Simulation summary

Ni1 V1 (Pm-3m) by MS-B86bl (remark: doubtful: it includes the strain energy of another functional's geometry) → formation energy from the elements -0.1 eV/atom
B1 C1 Si2 Ti6 (C2/m) by PET-OMat-S (machine-learned potential) → Hill shear modulus 105.9 GPa, E_Hill 258.6 GPa, polycrystalline Poisson's ratio ν (Hill average) 0.221, isotropic aggregate VP 8.225 km s⁻¹, polycrystalline transverse sound velocity 4.921 km s⁻¹, Debye temperature ΘD from the average sound velocity 674.1 K